## In5As4Sb (space group I-4m2), +2.25% shear strain between [100] and [001]
MACE-MPA-0+D3(BJ) (machine-learned potential) results
strain-induced change in total energy: 1.368 meV/atom
shear stress component: 0.652 GPa

## MgCd4Se5 (space group I-4m2), +1% uniaxial strain along [110]
vdW-DF-cx results
strain-induced change in total energy: 0.189 meV/atom
uniaxial stress σ (positive in tension): 0.219 GPa

## strontium zirconium vanadium oxide Sr2ZrVO6 (space group P4/mmm, tetragonal), +4.5% biaxial strain in the (001) plane, other dimensions held
GGA-PBEsol results
remark: doubtful: it includes the strain energy of another functional's geometry
strain-induced change in total energy: 89.45 meV/atom

## niobium molybdenum nitride Nb5MoN6 (space group P-6m2, hexagonal), +1.6% biaxial strain in the (0001) plane, other dimensions held
MACE-MPA-0 (machine-learned potential) results
strain-induced change in total energy: 15.27 meV/atom
average in-plane stress (tensile positive): 13.64 GPa

## Bi3SbTe6, sheet, +2.4% uniaxial strain along a shortest lattice vector, other dimensions held
CHGNet 0.3.0 (machine-learned potential) results
strain-induced change in total energy: 0.716 meV/atom
σ2D (uniaxial, tensile positive): 0.250 N/m

## Co4HfZrSi4 (space group C2/m), +1.5% biaxial strain in the (100) plane
PET-OMAD-S (machine-learned potential) results
strain-induced change in total energy: 5.933 meV/atom
average in-plane stress (tensile positive): 4.705 GPa

## KGaSe2 (space group I-42d), +2.4% biaxial strain in the (001) plane, other dimensions held
PET-MAD-S 1.6 (machine-learned potential) results
strain-induced change in total energy: 8.564 meV/atom
average in-plane stress (tensile positive): 1.860 GPa

## cobalt nickel silicide CoNi3Si8 (space group Cmmm, orthorhombic), +0.8% uniaxial strain along [010]
GFN1-xTB (tight binding) results
strain-induced change in total energy: 0.027 meV/atom
uniaxial stress σ (positive in tension): 0.172 GPa

## SiGe3N4O2 (space group P1), -1.6% uniaxial strain along [010]
GGA-PBE results
strain-induced change in total energy: 1.811 meV/atom
uniaxial stress σ (positive in tension): -2.497 GPa

## KLi6BiO6 (space group R-3m), +1% uniaxial strain along [1-100]
PET-OMAD-S+D3(BJ) (machine-learned potential) results
strain-induced change in total energy: 0.315 meV/atom
uniaxial stress σ (positive in tension): 0.986 GPa

## Sn2Si3Ge5 (space group R3m), +0.75% uniaxial strain along [0001]
GGA-PBE results
strain-induced change in total energy: 0.545 meV/atom
uniaxial stress σ (positive in tension): 0.947 GPa

## Nb-V compound Nb7V (space group P2/m, monoclinic), +2.4% uniaxial strain along [010]
GFN1-xTB (tight binding) results
strain-induced change in total energy: 4.224 meV/atom
uniaxial stress σ (positive in tension): 2.743 GPa